At the r2SCAN+rVV10 level, Ti₄In₂CO (P3̄m1, #164) (remark: the magnetic order is undecided) shows a magnetic moment per atom of 0.00 Bohr magnetons per atom.

At the DFT-r2SCAN level, the (110) surface of KAlSi3O8 (P-1) shows a surface energy per unit area of 1.11 J/m².

At the r2SCAN+rVV10, against HSE06's band edges level, the V(Te) defect in Bi₂MgTe₄ (R3̄m, #166) shows a donor ionisation energy (E_C − E_D) of 0.75 eV, an E_A − E_V of 0.62 eV and a distance of the deepest charge transition level from the closer band edge of 0.56 eV.

According to DFT-r2SCAN, the (111) surface of Ni7Si16As (Fm-3m) (no spin) has a surface energy per unit area of 0.70 J/m².

At the DFT-r2SCAN level, CdZn₄Se₄S (Imm2, #44) shows a hydrogenic donor ionization energy E_D of 21.1 meV, an effective Bohr radius of a hydrogenic donor of 35.9 Å and a total (electronic + ionic) dielectric constant ε_0 for screening of a point charge of 9.5.

At the the study of adsorption in HSE06 (starting from r2SCAN's structures) level, TiNbAs (210) (Pnma, #62) shows an oxygen adsorption energy calculated with the HSE06 hybrid functional of -2.55 eV.

According to DFT-HSE06, Ca₃SnSe₄ (P4/mmm, #123) (remark: or more) has a HSE06 hole effective mass along the heaviest direction of 50 mₑ.

According to DFT-HSE06, Ba₂HoTaO₆ (I4/m, #87) (remark: 4f levels left out) has a computed energy gap of 5.06 eV.

According to DFT-r2SCAN, LaRhGe2 (Cmcm) has a bulk modulus K of 107 GPa.

At the DFT-r2SCAN level, ScNbB₃ (131) (Cmcm, #63) shows a surface energy per unit area of 2.72 J/m².

At the r2SCAN+D4 level, Zr2TaTe6 (C2/m) shows a formation energy per atom of -0.82 eV per atom.

According to DFT-r2SCAN, interstitial Si in Ca2ScO3 (Immm) has a ΔV on adding one Si atom of 37.6 Å^3 and a change in total magnetization of the cell upon insertion of one Si atom of 0.00 μB.

According to r2SCAN+rVV10, Bi₄As₂Se₃ (0001) (P3̄m1, #164) has an electron affinity (semilocal DFT) of 5.07 eV and a VBM depth below vacuum (semi-local functional) of 5.56 eV.

At the r2SCAN+rVV10 level, erniggliite (Tl₂SnAs₂S₆) shows a formation energy per atom of -0.40 eV per atom.

According to DFT-HSE06, BaZnF₄ (Cmc2₁, #36) has a computed energy gap of 7.14 eV.

At the DFT-r2SCAN level, SrLuCuS₃ (130) (Cmcm, #63) shows an IP of 4.23 eV.